Q: What does r²SCAN give for Ag₃Au [Pmmm]?
A: The volume is 17.3 Å³/atom.

Task: estimate the r²SCAN result for Mn2FeRh9 [P4/mmm].
Answer: volume 13.6 Å³/atom